DFT results

Task: estimate the r²SCAN+U result for HfV2O5 [R-3m].
Answer: heat of formation -2.79 eV per atom

Task: estimate the r2SCAN result for MnCoIrSi [F-43m].
Answer: heat of formation -0.57 eV per atom